According to r²SCAN, fcc Ag symmetric tilt Σ5 (210)/[001] GB with S solute (1 solute atom per 0.75 nm²) (remark: this method missed its lab check) has a solute binding energy at the most stable site relative to a substitutional site in bulk Ag, negative if bound of -0.57 eV.